Computed values

compound & functional & work of separation [J/m²] \\
\hline
TiN/HfO₂ (1.8 nm)/SiO₂ (0.7 nm) stack with 1 Ti in the cap plane, 3 vacancies in the oxygen plane and 4 vacancies in the contact plane & PBEsol & 10.1 \\